First-principles data

With r2SCAN+rVV10, we obtain for C4H3BF2LiNO4 (Pnma) a mean Bader charge (Li) of 0.91 e, a mean Bader charge (B) of 2.47 e, a mean Bader charge (C) of 1.15 e, a mean Bader charge (O) of -1.31 e, a mean Bader charge (N) of -1.39 e and a mean Bader charge (H) of 0.12 e.